Simulation summary

| Compound | Space group | measured | Theory | Result |
|---|---|---|---|---|
| tetragonal Li2CuSn2 | No. 141 | - | r2SCAN | bulk modulus 54 GPa |
| orthorhombic PuPd | No. 62 | - | r2SCAN | interband ε2 (3 eV) 12; interband ε2 (5 eV) 7.9 |
| tetragonal Sc4Ir5Al | No. 123 | - | r2SCAN | wavelength (dip in reflectance) 400 nm; reflectance (dip in reflectance) 30 % |
| orthorhombic IrSn4 | No. 68 | - | r2SCAN | plasma frequency 4.38 eV; rms Fermi velocity 7.19 ×10⁵ m/s; resistivity times mean free path 19.9 ×10⁻¹⁶ Ω m²; lowest plasma frequency 3.90 eV; highest plasma frequency 4.63 eV; resistivity times mean free path along best axis 18.1 ×10⁻¹⁶ Ω m² |
| monoclinic Si | No. 11 | Si (phase not stated): electron mass = 0.19 m_e (smallest effective mass) | r2SCAN | electron mass (along b) 0.13 m_e; electron mass (at 4° from [10−1]) 1.1 m_e; electron mass (at 27° from the normal to the bc plane) 8.3 m_e |
| Hg3SnTe2F6 | P-3m1 | - | r²SCAN+rVV10 | electrons per atom (filled shells, Te 5s) 1.9; band centre from the valence band top (filled shells, Te 5s) -10.15 eV; electrons per atom (filled shells, Te 5p) 4.3; band centre from the valence band top (filled shells, Te 5p) -1.42 eV; electrons per atom (filled shells, F 2p) 5.7; band centre from the valence band top (filled shells, F 2p) -2.47 eV |
| K3Sc3HfSe8 | R-3m | - | HSE06 | calculated band gap 1.96 eV |
| rhombohedral GdH2Cl | No. 166 | - | r²SCAN+rVV10 | energy above hull 0.0 meV/atom; cohesive energy 3.98 eV/atom; density 5.45 g/cm³ |